crystal  space group  case  theory  computed widest gap near the Fermi level [eV]  computed gap between filled and empty levels [eV]  experimental value
Ga3B4P7  I-4m2  Ge substituting for Ga (site 2 of 2), 6.67% Ge  TASK  0.751  0.000  -
rhombohedral Cd8S7Se  No. 160  neutral interstitial Cd, 48-atom host supercell  HSE12  1.185  0.659  -
hexagonal gallium(III) sulfide  -  Se at the S position (site 1 of 3), 1 of 18 replaced  DFT-HSE06  2.871  2.871  undoped Ga2S3 (Cc): band gap 3.2 eV
magnesium metasilicate post-perovskite  No. 63  Se at the Si position, 8.33% Se-doped  mTASK  3.799  3.799  undoped MgSiO3 (enstatite, Pbca): band gap 8.8 eV (300 K, normal-incidence specular reflectance)